{"formula": "α-cristobalite SiO₂(101) surface with a single-silanol density of 4.9 nm⁻²", "case": "reaction O-SiHMe2* + O3 → O-SiHMe(OOOMe)* (oxidant's insertion; following O-H* + SiH2Me2 → O-SiHMe2* + H2; the grafted Si is bonded to one O of the surface), 1.63 nm² simulation cell", "xc": "RPBE//r2SCAN+rVV10", "remark": "not checked against measurements", "adsorption energy before reaction (negative if bound) [eV]": 0.08, "reaction energy (from the separated reactants to the product, at the best site found) [eV]": -2.15}